According to PBEsol, Ca₂BiSbO₆ (#148) has a bulk modulus K of 125 GPa. According to DSH, nitrogen at the oxygen position (N_O) (site 3 of 3) in BeV₂O₆ (#5) (doped with 4.17% nitrogen) has a calculated max. energy gap near E_F of 3.767 eV, a calculated energy gap between occupied and unoccupied states of 3.767 eV, a total spin magnetic moment of the cell of 1 Bohr magnetons and a maximum local spin moment of 0.744 Bohr magnetons. According to HSE06, BeZn₃S₄ (#215) has an E_f of -1.01 eV atom⁻¹. According to HSE06, germanium at the silicon position (Ge_Si) in Sc₃SiC (#221) (on 1 of 7 sublattice sites) has a substitution energy E_sub of -0.34 eV. At the r2SCAN+D3(BJ)-ATM level, a MgCd₂STe₂(010) slab (#8) (4.4 Å thick) shows a specific surface energy of 0.37 J/m^2. According to r2SCAN, La₄Lu₂IrTe₂ (#38) (remark: doubtful: the cell and its end members may not have kept one structure) has a mixing enthalpy with respect to P6̄2m La₆IrTe₂ and P6̄2m Lu₆IrTe₂ of 142.4 meV per atom. According to LDA, S substituting for O in anti-CdI2-type Ti2O (P-3m1) (1 in 9) has an electronic density of states near the Fermi level (within about 0.4 eV) of 0.485 states/eV per atom. At the TASK level, Be substituting for Bi in Bi2O2Se (I4/mmm) (1 in 10) (remark: doubtful) shows a total spin magnetic moment of the cell of 0.112 Bohr magnetons and a maximum local spin moment of 0.027 Bohr magnetons. According to SevenNet-l3i5 (machine-learned potential), Ti₃HfCN₃ (#38) has an E_f of -1.56 eV atom⁻¹. At the r2SCAN level, I substituting for Cl in Eu2H3Cl (P-3m1) (1 in 4) shows a total spin magnetic moment of the cell of 56 Bohr magnetons and a maximum local spin moment of 6.767 Bohr magnetons. According to HSE06, a neutral lithium vacancy (V_Li) in ordered Cs₁.₅Li₁.₅As (#166) (supercell size: 32 atoms) (remark: doubtful) has a calculated max. energy gap near E_F of 0.646 eV and a calculated energy gap between occupied and unoccupied states of 0.646 eV. At the WC level, a ZnGePAs(010) slab (#9) (7.8 Å thick) shows an EA of 4.57 eV. At the BEEF-vdW level, a Cd₄ZnS₃Se₂(010) slab (#8) (4.1 Å thick) shows an EA of 4.05 eV. According to r2SCAN, Si3C2Ge (P2) has a cell parameter a of 4.735 angstrom, a cell length b of 4.773 angstrom and a unit cell dimension c of 7.464 angstrom. According to PBEsol, MgLu₃Rh₃Cu₂ (#38) has an E_f of -0.53 eV atom⁻¹. At the DD-RSH-CAM level, lutetium at the scandium position (Lu_Sc) (site 2 of 3) in YSc₂InN₄ (#12) (on 1 of 12 sublattice sites) shows a calculated max. energy gap near E_F of 2.006 eV and a calculated energy gap between occupied and unoccupied states of 2.006 eV. At the r2SCAN level, Heusler FeCo₂Ga shows an electronic density of states near the Fermi level (within about 0.2 eV) of 0.399 states/eV per atom, a ⟨v_F⟩ of 4.906 10⁵ m/s, a spin polarization P close to the Fermi level of -7.75 % and a maximum local spin moment of 2.961 Bohr magnetons. According to PBEsol+SOC, Ta₃NbMn₂Ru₆ (#107) has a net magnetic moment μ of 0.73 μB/atom. According to PET-MAD-S 1.6+D3(BJ) (machine-learned potential), an atomically thin sheet of InSbSTe₂ (#6) (1-layer) has a cleaving energy of 0.37 J/m^2. At the MGGAC level, a CaNi₄Si₂(101) slab (#140) (12.7 Å thick) shows an E_vac − E_F of 3.78 eV. At the r2SCAN level, a TiCo₈(100) slab (#139) (11.2 Å thick) (remark: doubtful) shows an average nearest-neighbour interatomic distance of 2.402 angstrom, a geometric slab thickness excluding atomic radii of 9.784 angstrom and a minimum distance between any two atoms of 2.310 angstrom. At the r2SCAN level, a (112̄0)-oriented film of BaMoF₆ (thickness: approx. 11 Å, indexing: ordered cell) shows a maximum local spin moment of 1.260 Bohr magnetons. At the PBEsol level, W₃S₇O₂ (#65) shows a cell volume per atom of 24.5 Å3/atom. At the LAK level, a neutral Pb-on-Se antisite in Pb7S2Se2Te3 (P-1) (28-atom cell, from the pure elements) (remark: doubtful: it includes the strain energy of another functional's geometry) shows a ΔE_f of 3.37 eV.